We ran LAK + Landauer transport on the fcc Cu Σ11 (113)[11̄0] symmetric tilt GB with B at the boundary (interstitial segregant, 4.72 atoms/nm² of boundary) (remark: the same calculation in r2SCAN missed its lab check on pure metals' clean boundaries; may not be converged) and found that its excess specific resistance relative to the clean boundary is 0.32 fΩ m², its area-normalized resistance is 0.387 fΩ m², its ⟨R⟩, average electron reflection probability is 30.4 % and its Landauer conductance per unit area is 0.7867 ×10¹⁵ S/m².
When C impurity at the hcp Ru (202̄1)[12̄10] symmetric tilt GB (interstitial segregant, 4.18 atoms/nm² of boundary) is calculated with LAK + Landauer transport (remark: the same calculation in r2SCAN missed its lab check on pure metals' clean boundaries; may not be converged), the excess specific resistance relative to the clean boundary is 0.050 fΩ m², the area-normalized resistance is 0.516 fΩ m², the ⟨R⟩, average electron reflection probability is 43.8 % and the Landauer conductance per unit area is 0.8476 ×10¹⁵ S/m².
We ran LAK + Landauer transport on W substituting for Si at the Σ11 (113)[1-10] symmetric tilt grain boundary in fluorite CoSi2 (2.13 solute atoms per nm²) (remark: the same calculation in r2SCAN missed its lab check on pure metals' clean boundaries; may not be converged) and found that its excess specific resistance relative to the clean boundary is 2.23 fΩ m², its area-normalized resistance is 4.29 fΩ m², its ⟨R⟩, average electron reflection probability is 77.4 % and its Landauer conductance per unit area is 0.1802 ×10¹⁵ S/m².
When P at the Σ3 (111)[1-10] symmetric tilt grain boundary (coherent twin) in fcc Ir (substituting for Ir, 1.3 solute atoms per nm²) is calculated with r2SCAN + Landauer transport (remark: this method missed its lab check on pure metals' clean boundaries; may not be converged), the excess specific resistance relative to the clean boundary is 0.115 fΩ m², the area-normalized resistance is 0.213 fΩ m², the ⟨R⟩, average electron reflection probability is 28.7 % and the Landauer conductance per unit area is 1.349 ×10¹⁵ S/m².
When Cl at the asymmetric 60° grain boundary (-9 3 4)/(-5 -1 20) in C11b MoSi2 (lowest arrangement found, 3.32 solute atoms per nm²) is calculated with LAK + Landauer transport (remark: the same calculation in r2SCAN missed its lab check on pure metals' clean boundaries; the solute changed the boundary's structure; a lower structure may exist; sensitive to the cell, as the crystal has few channels; may not be converged), the excess specific resistance relative to the clean boundary is 10.3 fΩ m², the area-normalized resistance is 36.5 fΩ m², the electron reflection coefficient R (mean), (9̄ 3 4) side incidence is 79.1 %, the electron reflection coefficient R (mean), (5̄ 1̄ 20) side incidence is 81.7 % and the Landauer conductance per unit area is 0.02206 ×10¹⁵ S/m².
When C_i at the Σ5 (310)[001] STGB in NiAl (CsCl type) (with 3.86 solute atoms per square nanometre) is calculated with PBEsol + Landauer transport (remark: the same calculation in r2SCAN missed its lab check on pure metals' clean boundaries), the excess specific resistance relative to the clean boundary is 0.323 fΩ m², the area-normalized resistance is 0.878 fΩ m², the ⟨R⟩, average electron reflection probability is 46.9 % and the Landauer conductance per unit area is 0.5341 ×10¹⁵ S/m².
We ran LAK + Landauer transport on copper impurity at the Σ5 (210)[001] symmetric tilt boundary in fcc rhodium (solute in place of Rh, solute density per area 1.24 nm⁻²) (remark: the same calculation in r2SCAN missed its lab check on pure metals' clean boundaries; may not be converged) and found that its excess specific resistance relative to the clean boundary is 0.043 fΩ m², its area-normalized resistance is 0.345 fΩ m², its ⟨R⟩, average electron reflection probability is 45.0 % and its Landauer conductance per unit area is 1.305 ×10¹⁵ S/m².
We ran PBEsol + Landauer transport on H at the Σ9 (114)[1-10] symmetric tilt grain boundary in bcc Mo (interstitial, 2.37 solute atoms per nm²) (remark: the same calculation in r2SCAN missed its lab check on pure metals' clean boundaries) and found that its excess specific resistance relative to the clean boundary is -0.016 fΩ m², its area-normalized resistance is 0.826 fΩ m², its ⟨R⟩, average electron reflection probability is 51.1 % and its Landauer conductance per unit area is 0.6194 ×10¹⁵ S/m².
When substitutional P on Sc sites at the Σ5 (210)[001] STGB in L1₂ Al₃Sc (with 0.89 solute atoms per square nanometre) is calculated with LAK + Landauer transport (remark: the same calculation in r2SCAN missed its lab check on pure metals' clean boundaries; may not be converged), the excess specific resistance relative to the clean boundary is 0.42 fΩ m², the area-normalized resistance is 1.98 fΩ m², the ⟨R⟩, average electron reflection probability is 53.3 % and the Landauer conductance per unit area is 0.2685 ×10¹⁵ S/m².
We ran PBEsol + Landauer transport on interstitial N at the (110) twin boundary in MnP-type NiSi (1.47 solute atoms per nm²) (remark: the same calculation in r2SCAN missed its lab check on pure metals' clean boundaries) and found that its excess specific resistance relative to the clean boundary is 0.2 fΩ m², its area-normalized resistance is 1.34 fΩ m², its ⟨R⟩, average electron reflection probability is 45.3 % and its Landauer conductance per unit area is 0.3375 ×10¹⁵ S/m².
When Cu on the Ru site at the Σ3 (112)[11̄0] symmetric tilt grain boundary of CsCl-type RuAl (with 1.15 solute atoms per square nanometre) is calculated with PBEsol + Landauer transport (remark: the same calculation in r2SCAN missed its lab check on pure metals' clean boundaries; may not be converged), the excess specific resistance relative to the clean boundary is 0.127 fΩ m², the area-normalized resistance is 0.749 fΩ m², the ⟨R⟩, average electron reflection probability is 50.6 % and the Landauer conductance per unit area is 0.6750 ×10¹⁵ S/m².
When P substituting for Al at the (101)[010] symmetric tilt grain boundary in θ-CuAl₂ (with 4.34 solute atoms per square nanometre) is calculated with PBEsol + Landauer transport (remark: the same calculation in r2SCAN missed its lab check on pure metals' clean boundaries; a lower structure of the clean boundary exists; may not be converged), the excess specific resistance relative to the clean boundary is 0.427 fΩ m², the area-normalized resistance is 1.06 fΩ m², the ⟨R⟩, average electron reflection probability is 51.9 % and the Landauer conductance per unit area is 0.4872 ×10¹⁵ S/m².
When Mo substituting for Si at the (011) twin boundary in C54 TiSi2 (3.53 solute atoms per nm², with a the shortest axis and c the longest) is calculated with PBEsol + Landauer transport (remark: the same calculation in r2SCAN missed its lab check on pure metals' clean boundaries; may not be converged), the excess specific resistance relative to the clean boundary is 0.885 fΩ m², the area-normalized resistance is 1.67 fΩ m², the ⟨R⟩, average electron reflection probability is 50.5 % and the Landauer conductance per unit area is 0.3025 ×10¹⁵ S/m².